| formula | symmetry | system | functional | remark | surface energy per unit area [J/m2] |
|---|---|---|---|---|---|
| Mg4IrPdIn2 | P-6m2 | (11-20) face, 9.2 Å slab | DFT (PBEsol) | - | 1.06 |
| Nb2W8Mo | C2/m | (001) surface, 13.7 Å film | rev-vdW-DF2 | doubtful: it includes the strain energy of another functional's geometry | 3.88 |
| VSn | P6/mmm | (10-11) face, 7.6 Å slab | PET-OMat-S (machine-learned potential) | - | 1.59 |
| La4Bi2AsN2 | C2/m | (010) surface, 6.2 Å film | PET-OMat-S (machine-learned potential) | - | 0.63 |
| ZnAl3 | P4/mmm | (1 1 0) face, 8.0 Å slab | HSE06 hybrid DFT | doubtful: it includes the strain energy of another functional's geometry | 1.01 |
| CaB2C2 | I4/mcm | (1 0 0) face, 5.3 Å slab | revTPSS | doubtful: it includes the strain energy of another functional's geometry | 2.33 |
| Cs2TaI6 | Fm-3m | (1 1 1) face, 13.1 Å slab | DFT (PBEsol) | - | 0.07 |
| Y2Ni2Te | P-6m2 | (11-20) surface, 4.0 Å film | r2SCAN meta-GGA | - | 1.15 |
| Ti2RuNi2Al5 | P4/mmm | (101) surface, 8.6 Å film | DFT (PBEsol) | - | 2.42 |
| VWAsP | Pmn2_1 | (0 1 0) face, 11.4 Å slab | r2SCAN meta-GGA | - | 2.13 |
| IrCo7 | R-3m | (11-20) face, 5.1 Å slab | SevenNet-0 (machine-learned potential) | - | 2.54 |
| BeZnTe2 | Pmc2_1 | (0 1 0) face, 14.3 Å slab | r2SCAN+rVV10 | - | 0.47 |
| WPt2Ni2 | C2/m | (1 0 0) face, 9.0 Å slab | optB88-vdW | doubtful: it includes the strain energy of another functional's geometry | 3.09 |
| CuGa2AsSe2 | Cmc2_1 | (0 1 0) face, 10.3 Å slab | DFT (PBEsol) | - | 0.35 |
| IrPt3Sb8 | R-3 | (0001) face, 7.5 Å slab | r2SCAN meta-GGA | - | 1.14 |
| CsNa2H3 | Immm | (1 0 0) face, 8.2 Å slab | HSEsol | doubtful: it includes the strain energy of another functional's geometry | 0.29 |
| AgAl3 | P4/nmm | (1 0 0) face, 10.1 Å slab | HISS | doubtful: it includes the strain energy of another functional's geometry | 1.05 |
| AlB2-type HfB2 | P6/mmm | (10-11) surface, 6.4 Å film | DFT (PBEsol) | - | 3.27 |
| Mg3ScNi4 | P4/mmm | (1 1 0) face, 6.5 Å slab | DFT (PBEsol) | - | 1.45 |
| PoSe3 | Im-3m | (001) surface, 17.6 Å film | r2SCAN meta-GGA | doubtful: the k-mesh, or the interpolation on it, may be too coarse | 0.20 |
| Y3FeAl3Sn2 | P-62m | (10-10) face, 6.2 Å slab | PET-OMat-S (machine-learned potential) | - | 0.92 |
| Li4CuNCl2 | Immm | (1 0 0) face, 9.0 Å slab | r2SCAN+D3(BJ) | - | 1.13 |
| BaAlSiF | P4/nmm | (1 0 0) face, 12.6 Å slab | HSE12+SOC | doubtful: it includes the strain energy of another functional's geometry | 0.70 |
| K3InBr4 | I4/mmm | (1 0 0) face, 13.1 Å slab | HSE03 | doubtful: it includes the strain energy of another functional's geometry | 0.09 |